First-principles data

amorphous In-Ga oxide (In:Ga = 1:2), O atom (bonded to 2 In and 1 Ga; 2.93 Å from the defect) at an O vacancy holding one H (charge +1; as H on metal; the missing O was bonded to 2 In and 1 Ga; nearest metals Ga at 1.9 Å, In at 2.7 Å, Ga at 3.0 Å, Ga at 3.2 Å and In at 3.2 Å) / DFT (r2SCAN) (remark: not checked against measurements; a learned potential made the glass; without the cell's charged background, about 0.2 eV higher per unit of positive charge; with the core hole its sign may differ) / initial-state O 1s binding energy relative to the average for oxygen in the defect-free film 0.04 eV / initial-state chemical shift of the O 1s XPS binding energy from the same atom's defect-free value 0.17 eV
gaseous CH3Cl, name: chloromethane / G0W0@ωB97X-D3(BJ)//ωB97X-D3(BJ) / BE of occupied level 1 (levels counted from the highest, degeneracies grouped) 11.4 eV / BE of occupied level 2 (levels counted from the highest, degeneracies grouped) 14.5 eV / BE of occupied level 3 (levels counted from the highest, degeneracies grouped) 15.9 eV